Sr3In2O6 (I4/mmm, #139), CB electrons / r²SCAN+SOC / Seebeck coefficient α for a doping density of 1e+18/cm³ at room temperature -364 μV/K / Seebeck coefficient α for a doping density of 1e+19/cm³ at room temperature -179 μV/K / Seebeck coefficient α for a doping density of 1e+20/cm³ at room temperature -57 μV/K
MgIn2VF6 (Fm-3m, #225) / r²SCAN+U / specific isochoric heat capacity c_v at T = 298 K 0.535 J/(g K)
BaSrZnN2 (I4mm) / HSE06 / high-frequency dielectric constant 5.46 / real part of the refractive index 2.34 / double refraction 0.415 / reflectivity below the band gap 0.160 / α_e 14.9 Å³ per formula unit
CaNi3(CO3)4 (R32, #155) / r²SCAN+U / specific isochoric heat capacity c_v at T = 298 K 0.674 J/(g K)